Simulation summary

compound & space group & system & experiment & theory & remark & result \\
\hline
HfTi$_{3}$O$_{8}$ & C222 & N$_{\mathrm{O}}$ center (site 2 of 3), 1 out of 24 & - & MACE-MPA-0 (machine-learned potential) & - & substitution energy 4.12 eV \\
W$_{2}$Mo$_{3}$ & C2/m & (100) facet, film 12.8 angstroms in thickness & - & DFT (PBEsol) & - & surface energy 3.42 J/m2 \\
cubic cerium dioxide & - & Cu$_{\mathrm{i}}$[0] center, simulation box of 24 atoms & - & r2SCAN meta-GGA & - & net spin moment of the cell 1 μB; largest spin moment on one atom 0.153 μB \\
CrSiTe3 & R-3 & sheet, 3 layers & - & r2SCAN+rVV10 & - & net moment 0.60 μB/atom \\
HfZrTi2O8 & P2 & neutral Zr-on-Ti antisite (site 2 of 2), 24-atom cell, from the pure elements & - & DFT (PBE) & doubtful: it includes the strain energy of another functional's geometry & defect formation energy -1.03 eV \\
NbMoWS$_{6}$ & P1 & 2D slab, 1L & - & PBE+D3(BJ) & - & cleavage energy 0.61 J/m2 \\
Ta$_{4}$Cr$_{3}$WN$_{8}$ & P$\bar{6}$m2 & - & - & PET-OMat-S (machine-learned potential) & - & elastic Debye temperature 562.7 K \\
cuprous sulfate & Fddd & 2D slab, 1L & - & vdW-DF2 & - & mean electron mass 0.76 m_e \\
TiHf$_{2}$NbC$_{4}$ & C2/m & (010) facet, film 4.8 angstroms in thickness & - & DFT (PBEsol) & - & density of states within about 0.2 eV of the Fermi level 0.477 states/eV per atom \\
quartz (silicon dioxide) & P3$_{1}$21 & (0001) facet, film 9.2 angstroms in thickness & SiO2 (amorphous): ionisation energy 9.4 eV & DFT (PBE) & - & ionization energy 8.37 eV \\
Hf2Zr2S4TeSe3 & P1 & - & - & DFT (PBEsol) & - & energy of formation -1.00 eV/atom \\
CaHgF$_{4}$ & Cmmm & (100) facet, film 10.9 angstroms in thickness & - & DFT (PBEsol) & - & surface energy 0.38 J/m2 \\
MgZn$_{5}$O$_{6}$ & Cm & - & - & DFT (PBE) & - & lattice constant a 11.98 Å; lattice constant b 3.289 Å; lattice constant c 7.751 Å; density 5.027 g/cm³; mean distance to the nearest neighbour 1.995 Å; β of the conventional cell 104.6 ° \\
RuNiSi$_{4}$ & - & (101)-oriented film, approximately 13 Å thick, {111} in cubic notation, with aluminum replacing the outermost silicon & - & vdW-DF-cx & - & density of states within about 0.2 eV of the Fermi level 0.427 states/eV per atom \\
Li$_{12}$Cl$_{9}$I$_{2}$Br & C2/m & - & - & DFT (PBE) & - & mean electron mass 0.46 m_e \\
Sb$_{3}$GaSe$_{2}$Te$_{4}$ & - & 2D slab & - & DFT (PBE) & doubtful & ionization energy 4.76 eV \\